{"compound": "Lu3ScH4O4Se4", "space_group": "Cm", "method": "B3PW91", "remark": "doubtful: it includes the strain energy of another functional's geometry", "energy relative to the composition-weighted average of LuHOSe and ScHOSe in their P21/m forms [meV/atom]": 3.935}